Simulation summary

Within GGA-PBEsol, Nb5Pt (Cmmm) is found to have a ΔE_f of -0.25 eV per atom.